Computed values

crystal; space group; case; method; remark; result
amorphous InGaZnO_x (In/Ga/Zn molar ratio 1/2/1); -; "O atom (bonded to 1 In, 1 Ga and 1 Zn; 2.66 Å from the defect) at interstitial H (charge -1; as H on metal; nearest metals In at 1.7 Å, Ga at 2.5 Å, Ga at 3.1 Å, Ga at 3.1 Å and In at 3.2 Å)"; r²SCAN; "such values missed their lab check; a learned potential made the glass; usually not the lowest form at this charge"; "¹⁷O quadrupolar coupling constant C_Q 4.27 MHz; quadrupolar asymmetry parameter η_Q 0.59"
Nb:MgZnO2 (Pmc2₁) at [Nb] = 6.6×10²⁰ cm⁻³, i.e. 3.12% of the Zn sites; -; ordered alloy, periodic array of neutral dopants, at the undoped r2SCAN lattice; r²SCAN; the same calculation in HSE06 missed its lab check; SOC-induced change in the optical effective mass (undoped host, rigid-band approximation, same electron concentration) 0.0 %
amorphous InGaZnO_x (In/Ga/Zn molar ratio 3/2/1); -; "Ga atom (bonded to 6 O; 3.81 Å from the defect) at an O vacancy holding one H (charge +1; as H on metal; the missing O was bonded to 2 In, 1 Ga and 1 Zn; nearest metals Ga at 1.8 Å, Zn at 2.1 Å, In at 2.2 Å, In at 2.5 Å and In at 3.4 Å)"; r²SCAN; "such values missed their lab check; a learned potential made the glass"; "⁷¹Ga NMR quadrupolar coupling parameter C_Q 16.5 MHz; quadrupolar asymmetry parameter η_Q 0.55"
antimony substituted for silicon at the coincidence interface joining the silicon-terminated (111) faces of NiSi2 and 3C-SiC; -; substituting for Si 1.1 Å from the interface plane, one solute atom per 1.13 nm², matched at 9:13 surface cells, rotated by 13.9°, SiC strained by 2.9% and 2.9%; r²SCAN; "not checked against measurements; an idealized interface, with no sites tried inside the SiC"; segregation energy from substitutional solution in the NiSi2 bulk (negative when the solute is bound) -0.48 eV
a-GaZnO (Ga:Zn = 5:1); -; "O atom (bonded to 3 Ga and 1 Zn; to 2 Ga and 1 Zn without the defect; 3.84 Å from the defect) at interstitial H (charge +1; as a hydroxyl; nearest metals Ga at 2.3 Å, Ga at 2.4 Å, Ga at 2.7 Å, Ga at 2.9 Å and Ga at 3.0 Å)"; r²SCAN; "such values missed their lab check; a learned potential made the glass"; "¹⁷O quadrupolar coupling constant C_Q 3.80 MHz; quadrupolar asymmetry parameter η_Q 0.29"
As on Si's site with added H near the interface of HfO2/SiO2 on Si0.75Ge0.25(001) strained to Si; -; 3.1 Å into the Si0.75Ge0.25 from interface 1, the upper (001) face of Si0.75Ge0.25 against SiO2; HSE; "one site in one model; the passivant doesn't stay bonded at the defect; not checked against measurements"; "E_bind(H) referenced to H interstitial 6.6 Å deep in Si0.75Ge0.25, E_F at valence-band maximum of Si0.75Ge0.25, positive for binding -0.18 eV; dissociation energy to interstitial H 6.6 Å inside the Si0.75Ge0.25, Fermi level at the middle of the Si0.75Ge0.25 band gap 0.74 eV; binding energy (positive if bound) relative to interstitial H 6.6 Å into the Si0.75Ge0.25, Fermi level at the CBM of Si0.75Ge0.25 0.82 eV"
bare wurtzite ZnO(10-10); -; reaction H2O → OH* + H* (dissociative adsorption), 1.34 nm² cell; transition-state theory on HSE06-D3(BJ)//r2SCAN+rVV10; "r2SCAN+rVV10 missed its lab check on barriers; a higher saddle may lie on the way; a lower path may exist"; "decadic logarithm of the unimolecular rate constant (s⁻¹) for reaction of the adsorbed complex at 100 °C 6.9; decadic logarithm of the unimolecular rate constant (s⁻¹) for reaction of the adsorbed complex at 200 °C 8.3; decadic logarithm of the unimolecular rate constant (s⁻¹) for reaction of the adsorbed complex at 300 °C 9.2; decadic logarithm of the unimolecular rate constant (s⁻¹) for reaction of the adsorbed complex at 400 °C 9.8"
bare, unpassivated (001) surface of the monoclinic polymorph of HfO2; -; "O atom (in C3H7O; bonded to C, and to Hf of the surface; accepting an H bond from O) of reacted iPrOH (split into C3H7O (on Hf) and H (on O)), coverage 0.95 per nm²"; HSE06 ΔSCF on r2SCAN+rVV10 geometries; "not checked against measurements; the surface is metastable, as it has a lower form; other products may be lower"; O 1s XPS chemical shift vs. O bonded to H and C in gaseous propan-2-ol -1.89 eV
silicon-doped α-Ga2O3, R-3c, with Si substituting for 1.56% of the Ga atoms (6.5×10²⁰ /cm³); -; periodic array of neutral dopants, at the undoped r2SCAN lattice, no spin-orbit coupling; LAK on r2SCAN geometries; the same calculation in HSE06 missed its lab check; "m_opt,∥c (undoped host, RBA, matched electron concentration) 0.389 mₑ; m_opt,⊥c (undoped host, RBA, matched electron concentration) 0.371 mₑ"
Al(C2H5)(dmap) adsorbed on Al/Cu-terminated η2-CuAl(001) (axes b < c < a); -; dmap: 1-dimethylamino-2-propoxide; RPBE//rev-vdW-DF2; the same calculation in rev-vdW-DF2 missed its lab check; formation energy (reference states: Al(s), CH4(g), H2O(g), NH3(g), H2(g)) 5.76 eV
a-In2O3; -; "O atom (bonded to 4 In; 3.63 Å from the defect) at an O vacancy holding one H (charge -1; as H on metal; the missing O was bonded to 4 In; nearest metals In at 1.9 Å, In at 2.2 Å, In at 2.4 Å, In at 2.4 Å and In at 3.4 Å)"; r²SCAN; "not checked against measurements; a learned potential made the glass; it may ionize in a larger cell; metals trap two of the electrons, and in HSE06 such forms are almost never as stable as charge +1; includes a lasting rearrangement of the glass; without the cell's charged background, about 0.2 eV higher per unit of positive charge; with the core hole its sign may differ"; "initial-state contribution to the O 1s binding energy shift from the average over O atoms in the defect-free film -0.16 eV; defect-induced initial-state shift in the O 1s binding energy of the same atom -0.22 eV"
N2O adsorbed on Ru(0001) with a precoverage of 4.9 C2H5 nm⁻²; -; 1.02 nm² cell; rev-vdW-DF2; "the layer has a lower arrangement that the search missed; the search may have missed a lower arrangement of the layer"; "minimum bond length from adsorbed-species nitrogen to surface ruthenium 1.98 Å; minimum bond length from adsorbed-species oxygen to surface ruthenium 2.11 Å; d(N–N) in the adsorbate 1.38 Å; N–O bond distance in the adsorbate 1.39 Å"
bare CoSi2(111), ending in a Si-Co-Si trilayer; -; "I atom (bonded to Si and Co of the surface; one of 2 alike) of reacted SiI4 (split into I2Si (on Co and Si) and 2 × I (on Co and Si)), coverage 0.91 per nm²"; r2SCAN+rVV10; other products may be lower; "I–Si(surf) bond length 2.63 Å; I–Co(surf) bond length 2.67 Å; z − z(top heavy atom of the adsorbate-free surface) 2.1 Å"
4H-SiC; P63mc; O on C's site next to Sc on Si's site, 4H polytype, charge 0, spin 1/2, on the hexagonal site of C and the quasi-cubic site of Si, about C1 symmetry, nucleus: Sc with 1 O at 2.05 Å and 3 C at 2.11 to 2.15 Å, part of the defect, 3.05 Å from the atom with the most spin; r2SCAN on HSE06 geometries; -; Voronoi spin population of the atom 0.093 electrons
SiH3CH3* dissociation to SiH2CH3* + H* on the (112) face of Si-terminated tetragonal MoSi2 carrying 1.8 C6H6 per nm²; -; 1.65 nm² cell; r2SCAN+rVV10//rev-vdW-DF2; "the same calculation in rev-vdW-DF2 missed its lab check on clean surfaces' barriers; an adsorbed state may be short-lived"; activation energy of the reverse reaction from the separately adsorbed products 1.28 eV
α-cristobalite SiO2(101) surface with 4.9 single silanol groups per nm²; -; band of the O-H stretch of OH bonded to Si (one mode per cell) at the reacting site after the step O-HfCl3* + HCOOH → O-HfCl2(O2CH)* + HCl (earlier: HfCl4 binds at O-H and loses Cl as HCl), 1.6 nm² cell; GGA-PBEsol; "another conformer than in r2SCAN+rVV10; the product may have lower forms"; average bond length for the stretching mode 0.976 Å
corundum (Al2O3); -; La_Al-O_i associate, charge -1, spin 1/2, about C1 symmetry, nucleus: O with 3 Al at 1.79 to 1.86 Å and 1 La at 2.55 Å, 2.13 Å from the atom with the most spin; r2SCAN on HSE06 geometries; this charge is never the stable one; "nuclear quadrupole coupling constant of ¹⁷O 2.77 MHz; Voronoi spin population of the atom 0.058 electrons"
wurtzite GaN; -; Fe_Ga-Sn_Ga associate, in its lowest form at each charge; r²SCAN; not checked against measurements; "lowest eigenvalue of the elastic dipole tensor in charge state +1, with the Fermi level at the VBM (positive for lattice expansion) 7.2 eV; middle eigenvalue of the elastic dipole tensor, charge state +1, E_F at the valence band maximum (positive for lattice expansion) 11.1 eV; largest principal value of the elastic dipole tensor in charge state +1 with the Fermi level at the VBM (positive for lattice expansion) 11.1 eV"
reaction NiCl2* → NiCl* + Cl* on Ni-terminated δ-Ni2Si(100) (axes b < a < c) precovered with 5.7 Cl per nm²; -; 1.05 nm² cell; r2SCAN+rVV10//rev-vdW-DF2; "this method puts whole depositions too far uphill; an adsorbed state may be short-lived; it may split as it lands"; Δ_rE for separately adsorbed species -0.11 eV
aqueous cleavage of the Sn-O bond of Sn(CH3)(OH)2-OSn(OH)2CH3 (a cluster model of a tin-oxo resist) by Cl⁻; -; 3 further explicit waters, etchant at 1 mol/L, a path on which the metal first binds the new group; ωB97M-V/SMD//B3LYP-D4; "this method missed its lab check; the change with temperature is unreliable; the metal has fewer neighbors than in many solids, so may react far more easily than its film; the metal may hold too few waters; ωB97M-V's barriers on metals are below measured ones; forms with a further bridge, which can be much lower, were left out"; "ΔG‡(80 °C, largest rise from reactants or any earlier minimum) 25.4 kJ mol⁻¹; per-bond log10 TST rate (rate in s⁻¹) for 1 M etchant at T = 80 °C 9.1"
amorphous In-Zn oxide (In:Zn = 1:5); -; O atom (neighbours Zn at 1.97 Å (which has 4 O), Zn at 2.04 Å (4 O), Zn at 2.11 Å (4 O), In at 2.11 Å (5 O)), defect-free, quenched sample 2, 1 eV broadening, energy scale calibrated to ZnO's measured peak; r2SCAN with half a core hole; "such values missed their lab check; a learned potential made the glass"; "photon energy at which the O K-edge absorption cross section first reaches 0.25 Mb 531.74 eV; O K-edge XAS intensity-weighted average energy (IWAE, 528–548 eV) 538.58 eV; oxygen K-edge absorption peak energy (1st of 3 peaks) 534.2 eV; absorption peak position E_peak at the O K edge (peak 2 of 3) 537.1 eV; energy position of peak 3 of 3 in the O K-edge absorption spectrum 546.8 eV"
aqueous InF2(H2O)-OIn(OH)2(H2O) + OH⁻ reaction (In–O cleavage, In2O3 cluster model); -; 3 further explicit waters, etchant at 1 mol/L, hydrolysis; PBE0-D3(BJ)/SMD//B3LYP-D4; "this method missed its lab check; the change with temperature is unreliable; the metal has fewer neighbors than in many solids, so may react far more easily than its film; the metal may hold too few waters; ωB97M-V's barriers on metals are below measured ones; forms with a further bridge, which can be much lower, were left out"; per-bond log10 TST rate (rate in s⁻¹) for 1 M etchant at T = 80 °C 8.8
cubic BN; -; Hf_i, in the lowest form on its migration path; GGA-PBEsol; not checked against measurements; "lowest eigenvalue of the elastic dipole tensor in charge state +2, with the Fermi level at the VBM (positive for lattice expansion) 47.5 eV; middle eigenvalue of the elastic dipole tensor, charge state +2, E_F at the valence band maximum (positive for lattice expansion) 59.1 eV; largest principal value of the elastic dipole tensor in charge state +2 with the Fermi level at the VBM (positive for lattice expansion) 84.7 eV"
diamond cubic Si; -; Au_Si-Ga_Si associate, charge -2, atom: Au with 3 Si at 2.36 Å and 1 Ga at 2.61 Å, part of the defect; PBEsol ΔSCF on r2SCAN geometries; "such values missed their lab check, which had only other elements; the reference defect: the ground state's spin is unsure; one k-point can split like atoms by about 0.3 eV; the frozen core may make Au's shifts too large; less sure, as charge may have moved towards the hole"; Au 4f XPS chemical shift vs. Au on the Si site (q = -1) -0.58 eV
w-AlN; -; Zr_Al-Zr_Al associate, in its lowest form at each charge; r²SCAN; "the spin is unsure; its two charges lie on unlike sites or axes; not checked against measurements"; "trap level E_t − E_v (0/+1) 3.45 eV; dε(+1/0)/dP, referenced to the VBM -2 meV/GPa; rate of change with pressure of E_C − E_T for the (+1/0) level 44 meV/GPa"
ZrSiO4; No. 141; P_Si, net spin 1 μB at charge -2 and 0 μB at charge -3, in a metastable form at charge -2; DD-r2SCAN; "it has rearranged away from the named sites; one charge is never the lowest (negative U); such values missed their lab check"; "vertical photoluminescence energy for electron capture at charge -2 0.22 eV; E_opt (vertical), electron photoionization to the conduction band from charge -3 3.42 eV; vertical PL energy, valence band hole captured by the defect at q = -3 4.26 eV; Franck-Condon photoionization energy for hole release from charge -2 7.46 eV"
zinc-blende GaAs; -; Mg_Ga-O_As associate, charge -2, Cs symmetry, local vibrational mode: the highest of 3; r²SCAN; -; "mode kinetic energy fraction on the defect O 0.90; higher of the kinetic energy distribution (KED) fractions for the 2 gallium atoms 1.92 Å from the defect's oxygen 0.04; lesser of the fractional contributions to the mode kinetic energy from the 2 Ga neighbours 1.92 Å away from the O of the defect 0.04; angle between ⟨110⟩ and the displacement of the defect O atom 0 deg"
a-InGaO (In:Ga = 1:2); -; O atom (bonded to 3 In at 2.03 to 2.20 Å), defect-free, quenched sample 7; r2SCAN with semicore states; "such values missed their lab check; a learned potential made the glass"; ¹⁷O quadrupolar coupling constant C_Q 5.61 MHz
amorphous In-Zn oxide (In:Zn = 2:1); -; "In atom (bonded to 5 O; to 6 O without the defect; 2.36 Å from the defect) at an O vacancy (charge 0; the missing O was bonded to 3 In; nearest metals In at 1.6 Å, In at 2.0 Å, In at 2.4 Å, Zn at 3.1 Å and In at 3.5 Å)"; LAK on r2SCAN geometries; "such values missed their lab check, which had only other elements; a learned potential made the glass"; ¹¹⁵In NMR quadrupolar coupling parameter C_Q -228 MHz
antipolar Pbca phase of Hf0.5Zr0.5O2 with Mg and W substituted on 6.25% and 6.25% of the cation sites, respectively; -; stress-free, one quasi-random Hf14Zr14Mg2W2O64 cell; LDA; not checked against measurements; "shortest pseudocubic lattice parameter 4.947 Å; intermediate axis length of the pseudocubic unit cell 5.004 Å; maximum pseudocubic lattice parameter 5.172 Å"
amorphous InGaZnO_x (In/Ga/Zn molar ratio 5/1/3); -; O atom (neighbours Ga at 1.82 Å (which has 4 O), In at 2.07 Å (5 O), In at 2.19 Å (6 O)), defect-free, quenched sample 5, 1 eV broadening, energy scale calibrated to ZnO's measured peak; LAK with a full core hole on r2SCAN geometries; "such values missed their lab check; a learned potential made the glass"; "photon energy at which the O K-edge absorption cross section first reaches 0.25 Mb 531.95 eV; O K-edge XAS intensity-weighted average energy (IWAE, 528–548 eV) 538.83 eV; oxygen K-edge absorption peak energy (1st of 4 peaks) 533.8 eV; absorption peak position E_peak at the O K edge (peak 2 of 4) 536.9 eV; energy position of peak 3 of 4 in the O K-edge absorption spectrum 539.9 eV; E_peak (O K-edge XAS, peak 4 of 4) 543.0 eV"
a-InGaZnO4 with OH coverage of 6.9 nm⁻²; -; "surface O atom (bonded to H and Ga, and to Hf of the adsorbate; donating an H bond to O; 1.4 Å below the adsorbate-free surface's top heavy atom) beside the adsorbed product of the step O-Hf(NMe2)3* + H2O → O-Hf(NMe2)2(OH)* + HNMe2 (earlier: Hf(NMe2)4 binds at O-H and loses NMe2 as HNMe2), coverage 0.86 per nm²"; r2SCAN+rVV10; "one small patch, and a learned potential made the glass; the surface is metastable, as it has a lower form; the product may have lower forms"; "d(O–H) 0.97 Å; d(O–Ga) 2.02 Å; O–Hf(ads) bond length 2.14 Å; length of the hydrogen bond donated to oxygen, measured between H and the acceptor 2.11 Å"